Computed values

- Pd2CuCd in P4/mmm, #123: GGA-PBEsol compression modulus 159 GPa
- MnFe2Ga3 in C2/m, #12: r2SCAN meta-GGA compression modulus 128 GPa